Simulation summary

## TmCuMo2O8 in C2/c
r2SCAN meta-GGA results
formation enthalpy: -2.36 eV/atom